{"compound": "rhombohedral Nb5CN4", "space_group": "#166", "system": "pressurized to 9 GPa", "method": "WC", "DOS within ~0.2 eV of EF [states/eV per atom]": 0.412}